crystal; symmetry; system; theory; result
TiSO5; Pnma; +1.6% biaxial strain in the (001) plane, other dimensions held; PBEsol; "strain-induced change in total energy 4.699 meV per atom; direction-averaged in-plane stress σ_ip (positive for tension) 3.881 GPa"
Ti2ZrSnO8 (titanium zirconium tin oxide); I-4, no. 82; ε = +2.4% along [001], all other strain components zero; PET-OMAD-S+D3(BJ) (machine-learned potential); "strain-induced change in total energy 4.645 meV per atom; tension-positive uniaxial stress 5.673 GPa"
tungsten trisulfide; Pm-3m, no. 221; (111) in-plane biaxial strain of +1.2%; PBEsol; "strain-induced change in total energy 2.412 meV per atom; direction-averaged in-plane stress σ_ip (positive for tension) 1.306 GPa"
cadmium metastannate; C2/m, no. 12; (010) in-plane biaxial strain of +2%, no out-of-plane cell relaxation; SevenNet-l3i5 (machine-learned potential); "strain-induced change in total energy 7.933 meV per atom; direction-averaged in-plane stress σ_ip (positive for tension) 4.212 GPa"
W3MoSe7Te; P3m1, no. 156; ε = +3% along [1-100], all other strain components zero; rev-vdW-DF2; "strain-induced change in total energy 9.371 meV per atom; tension-positive uniaxial stress 4.859 GPa"
Al4HfZrC5 (aluminum hafnium zirconium carbide); R3m, no. 160; (0001) in-plane biaxial strain of -1.2%; PET-OMat-S (machine-learned potential); "strain-induced change in total energy 5.001 meV per atom; direction-averaged in-plane stress σ_ip (positive for tension) -5.691 GPa"
LaScAl2O6 (lanthanum scandium aluminum oxide); Imm2, no. 44; ε = +1.5% along [001], all other strain components zero; r2SCAN; "strain-induced change in total energy 2.742 meV per atom; tension-positive uniaxial stress 6.060 GPa"
ordered Mg0.75Cd0.25O; Pm-3m, no. 221; (111) in-plane biaxial strain of -1.5%; r2SCAN; "strain-induced change in total energy 5.893 meV per atom; direction-averaged in-plane stress σ_ip (positive for tension) -5.379 GPa"
Co3NiSi4 (cobalt nickel silicide); R3, no. 146; uniaxial strain ε = +3% along [1-100]; GFN1-xTB (tight binding); "strain-induced change in total energy 4.924 meV per atom; tension-positive uniaxial stress 4.326 GPa"
zinc tungstate; P2/c, no. 13; ε = +2% along [010], all other strain components zero; PBE; "strain-induced change in total energy 1.981 meV per atom; tension-positive uniaxial stress 3.021 GPa"
4H-SiC; P63mc; -3% uniaxial strain along [0001]; MEAM (force field); "strain-induced change in total energy 16.81 meV per atom; tension-positive uniaxial stress -16.82 GPa"
InGaAlAs3 (indium gallium aluminum arsenide); P3m1, no. 156; sheared by +3.6% between the [0001] and [11-20] axes; SevenNet-0 (machine-learned potential); "strain-induced change in total energy 1.933 meV per atom; σ_shear 0.694 GPa"
K2MnS2 (potassium manganese sulfide); Ibam, no. 72; ε = +1.6% along [100], all other strain components zero; MACE-MPA-0+D3(BJ) (machine-learned potential); "strain-induced change in total energy 0.771 meV per atom; tension-positive uniaxial stress 0.571 GPa"
ordered Na0.5Li2.5P; P3m1, no. 156; (0001) in-plane biaxial strain of -1%; PBEsol; "strain-induced change in total energy 1.217 meV per atom; direction-averaged in-plane stress σ_ip (positive for tension) -1.042 GPa"
Pb4SnS2Te3; C2/m, no. 12; (001) in-plane biaxial strain of -1%; LDA; "strain-induced change in total energy 2.027 meV per atom; direction-averaged in-plane stress σ_ip (positive for tension) -1.141 GPa"
zinc-blende indium phosphide; -; uniaxial strain ε = -1.5% along [110]; PBEsol; "strain-induced change in total energy 1.621 meV per atom; tension-positive uniaxial stress -1.351 GPa"
ordered PbSi0.5Ge1.5; P3m1, no. 156; (0001) in-plane biaxial strain of +1%; PET-OMat-S (machine-learned potential); "strain-induced change in total energy 1.653 meV per atom; direction-averaged in-plane stress σ_ip (positive for tension) 0.889 GPa"
Sc3InAlN5 (scandium indium aluminum nitride); I4mm, no. 107; (110) in-plane biaxial strain of +3%, no out-of-plane cell relaxation; PET-MAD-S 1.6+D3(BJ) (machine-learned potential); "strain-induced change in total energy 26.56 meV per atom; direction-averaged in-plane stress σ_ip (positive for tension) 11.80 GPa"
Li2PNbS6; R3, no. 146; uniaxial strain ε = +1% along [1-100]; PBE+D3(BJ); "strain-induced change in total energy 0.242 meV per atom; tension-positive uniaxial stress 0.532 GPa"
GaTe; -; sheet, +0.5% biaxial strain in its plane; PET-OMat-S (machine-learned potential); "strain-induced change in total energy 0.322 meV per atom; mean in-plane stress (σ_xx + σ_yy)/2 (negative in compression) 0.246 N/m"
ordered ZnSe0.5Te0.5; P3m1, no. 156; (11-20) in-plane biaxial strain of -1.5%; PBEsol+U; "strain-induced change in total energy 3.826 meV per atom; direction-averaged in-plane stress σ_ip (positive for tension) -1.553 GPa"
InGaNAs; P3m1, no. 156; uniaxial strain ε = +1.2% along [0001]; PET-OMAD-S (machine-learned potential); "strain-induced change in total energy 1.377 meV per atom; tension-positive uniaxial stress 1.854 GPa"
Zr2GeSiO8; I-4, no. 82; uniaxial strain ε = -2.4% along [001]; MACE-MPA-0 (machine-learned potential); "strain-induced change in total energy 4.346 meV per atom; tension-positive uniaxial stress -5.551 GPa"
rubidium auride; Pm-3m, no. 221; (001) in-plane biaxial strain of -1.5%; r2SCAN; "strain-induced change in total energy 1.384 meV per atom; direction-averaged in-plane stress σ_ip (positive for tension) -0.397 GPa"
Ta3VO10 (tantalum vanadium oxide); Pm, no. 6; uniaxial strain ε = -2% along [100]; PET-OMat-S (machine-learned potential); "strain-induced change in total energy 6.489 meV per atom; tension-positive uniaxial stress -8.694 GPa"
Nb4Zn3Al6Si3 (niobium zinc aluminum silicide); Pmm2, no. 25; (010) in-plane biaxial strain of +2%; MACE-MPA-0 (machine-learned potential); "strain-induced change in total energy 8.222 meV per atom; direction-averaged in-plane stress σ_ip (positive for tension) 4.225 GPa"
PtNiSi2; Pm; +3% shear strain between [100] and [010]; PET-OMAD-S (machine-learned potential); "strain-induced change in total energy 3.336 meV per atom; σ_shear 2.637 GPa"
Hg2Nb2O7 pyrochlore; -; (001) in-plane biaxial strain of +0.5%; PBEsol; "strain-induced change in total energy 0.505 meV per atom; direction-averaged in-plane stress σ_ip (positive for tension) 1.211 GPa"
Ba2ZrTiO6 (barium zirconium titanium oxide); Fm-3m, no. 225; (110) in-plane biaxial strain of +1.6%; LDA+U+SOC; "strain-induced change in total energy 7.475 meV per atom; direction-averaged in-plane stress σ_ip (positive for tension) 5.500 GPa"
layered LCO; -; (0001) in-plane biaxial strain of +3%; MACE-MPA-0 (machine-learned potential); "strain-induced change in total energy 14.68 meV per atom; direction-averaged in-plane stress σ_ip (positive for tension) 8.284 GPa"
ordered TiS1.5Se0.5; -; 2D sheet, uniaxial Δa/a_0 = +2% at fixed transverse dimensions, with a the shortest lattice vector; GFN1-xTB (tight binding); "strain-induced change in total energy 2.266 meV per atom; uniaxial membrane stress (negative in compression) 1.061 N/m"
ordered Si0.5Ge0.5; P21/m, no. 11; (001) in-plane biaxial strain of -2.4%; PBE; "strain-induced change in total energy 14.40 meV per atom; direction-averaged in-plane stress σ_ip (positive for tension) -4.439 GPa"